Calculated properties

Formula  Case  Theory  Remark  Result
EtI adsorbed on bare Ru(0001)  coverage 0.99 per nm², intact  r2SCAN+rVV10  at best metastable, as a reacted form is lower in r2SCAN+rVV10  length of the shortest adsorbate-to-surface I-Ru bond 2.68 Å; largest I-C bond length change, adsorbed minus free molecule 0.092 Å; largest change in C-C bond length on adsorption -0.010 Å; largest C-H bond length change, adsorbed minus free molecule 0.008 Å
SiF3I adsorbed on Ru/Si-terminated CsCl-type RuSi(110)  -  rev-vdW-DF2  -  d(I_ads–Ru_surf), shortest 2.82 Å; r(F–Si) within the adsorbate 1.58 Å; r(Si–I) within the adsorbate 2.46 Å